Simulation summary

Formula & Space group & System & Theory & Surface energy [J m⁻²] \\
\hline
PdNi3Si4 & P21/m & (010) surface, 6.8 Å film & PBE & 1.64 \\
(100)-oriented platinum digermanide surface & #58 & 11.6 Å thin film & SevenNet-l3i5 (machine-learned potential) & 1.20 \\